Simulation summary

At the r2SCAN level, Zr5RuN5 (C2/m) shows a shortest bond length from Ru to its first coordination sphere of 2.264 Å and a longest Ru–neighbour distance in the first coordination sphere of 2.308 Å.